Calculated properties

compound, space group, case, theory, remark, result
Au2InSn7, P1, -, DFT (PBEsol), -, transverse elastic wave velocity in the polycrystal 1.410 km/s; Debye temperature from elastic constants 162.4 K
Ba2 Pd3, #71, -, PBEsol+SOC, -, DOS near E_F (about ±0.2 eV) 0.336 states/eV per atom
Cd1 Mg1 S6 Zn4, #156, -, r2SCAN meta-GGA, -, "lowest optical phonon frequency at Γ (imaginary shown as negative) 32.75 cm^-1; mean κ_lat (T = 300 K) 10.59 W/(m·K); κ_ph(300 K) perpendicular to the c axis 12.38 W/(m·K); mean phonon thermal conductivity κ_ph at 300 K, excluding phonon-isotope scattering 11.04 W/(m·K)"
Ca1 O3, #41, -, vdW-DF3-opt2, -, mean atomic volume 12.0 Å³ per atom
Co1 Mn2 Sn1, #216, +2% (111) biaxial strain, MS-PBEl, -, DOS near E_F (about ±0.2 eV) 0.492 states/eV per atom; avg. Fermi velocity v_F 4.067 10⁵ m/s; total energy per atom referenced to zero strain 6.576 meV per atom; ⟨σ_∥⟩ (tension positive) 4.508 GPa
Sc2NaCuO4, R-3m, 1 + 1 superlattice, r2SCAN meta-GGA, -, mean atomic volume 13.5 Å³ per atom
BaAg2HfSe2S2, C2, -, PET-OMat-S+D3(BJ) (machine-learned potential), -, Voigt–Reuss–Hill shear modulus 8.66 GPa; E_Hill 24.02 GPa; highest zone-center phonon frequency of the computed cell 356.1 cm^-1; enthalpy of mixing ΔH_mix from the I222 end members BaAg2HfSe4 and BaAg2HfS4 3.645 meV per atom; Hill-averaged Poisson ratio 0.387; longitudinal sound velocity v_l (polycrystalline) 2.783 km/s
Ag2 Mg1 S1 Se3 Si1, #8, -, r2SCAN meta-GGA, -, hole effective mass m_h* harmonically averaged over directions 0.826 m₀
NaMnO2, P2/c, -, PBEsol+DMFT, -, largest local d moment surviving at long times in the paramagnet 3.885 μ_B; largest unscreened (instantaneous) d-shell local moment 3.966 μ_B
Ru1 Si1, #62, -, DFT (PBEsol), -, lowest optical phonon frequency at Γ (imaginary shown as negative) 133.3 cm^-1
Al6 As2 P1 Sb3, #156, -, DFT (PBEsol), -, C33 130.6 GPa; C44 25.84 GPa; Hill-averaged Poisson ratio 0.279; empirical-model Hv 4.891 GPa; longitudinal sound velocity v_l (polycrystalline) 5.249 km/s; transverse elastic wave velocity in the polycrystal 2.907 km/s
InAl3N4, P3m1, -, PBEsol on HSE06 bands with spin–orbit coupling, -, "300 K electron mobility averaged over x, y and z 491.1 cm² V⁻¹ s⁻¹; μ_e in the basal plane at 300 K 504.6 cm² V⁻¹ s⁻¹; electron mobility μ_e in the c direction at 300 K 464.1 cm² V⁻¹ s⁻¹; Tr(μ_h)/3 at T = 300 K 24.60 cm² V⁻¹ s⁻¹; μ_h,ab (300 K) 36.89 cm² V⁻¹ s⁻¹; mobility of holes in the c direction at 300 K 0.015 cm² V⁻¹ s⁻¹"
Cd1 Cl6 Sb1 Tl1, #149, -, r2SCAN meta-GGA, -, hole effective mass m_h* harmonically averaged over directions 1.750 m₀
Ba4 O10 Sn3, #139, -, MACE-MPA-0 (machine-learned potential), -, formation enthalpy -2.39 eV atom⁻¹
Al1 Mn4 Nb1, #216, -, DFT (PBEsol), -, bulk modulus K 232 GPa
Ga3 In1 P3 Sb1, #160, -, PET-OMAD-S (machine-learned potential), -, mean atomic volume 23.4 Å³ per atom
O16 Sc5 Sr4 Y3, #6, -, r²SCAN+D3(BJ)-ATM, doubtful: it includes the strain energy of another functional's geometry, enthalpy of mixing ΔH_mix from the Pnma end members SrY2O4 and SrSc2O4 19.64 meV per atom
Ca3 In1 O1, #221, -, BEEF-vdW, -, lowest optical phonon frequency at Γ (imaginary shown as negative) 105.5 cm^-1
N2 O1 Zr2, #12, -, MACE-MPA-0 (machine-learned potential), -, mean atomic volume 15.0 Å³ per atom
C2 Hf1 Sc1, #194, -, DFT (PBEsol), -, lowest optical phonon frequency at Γ (imaginary shown as negative) 95.18 cm^-1; basal-plane resistivity due to electron-phonon scattering at 300 K 36.02 μΩ-cm; phonon-limited electrical resistivity ρ_c at 300 K 12.38 μΩ-cm; λ_e-ph 0.504; mean free path l_e of conduction electrons at 300 K 5.638 nm
Hf2 In1 N1, #166, -, DFT (PBEsol), without LO-TO splitting, highest phonon wavenumber at q = 0 (without LO–TO splitting) 541 cm^-1
SrCa2Sb2, P-3m1, on the lattice of SrCa2As2, N12-SX, -, calculated E_g (direct) 2.221 eV
Al3 Co2 Ni1, #12, "-4.5% biaxial strain in (001), no Poisson relaxation", DFT (PBEsol), without LO-TO splitting, highest phonon wavenumber at q = 0 (without LO–TO splitting) 489 cm^-1
Ga3 Ir2 Pd1, #123, -, DFT (PBEsol), -, room-temperature resistivity 14.9 μΩ-cm